Computed values

Crystal & Space group & Theory & Vacuum work function [eV] \\
\hline
orthorhombic LaCrSi$_{2}$(111) & Cmcm & r²SCAN & 3.48 \\
orthorhombic Pt$_{3}$Ga$_{2}$Si$_{4}$(010) & Pmmn & r²SCAN & 4.96 \\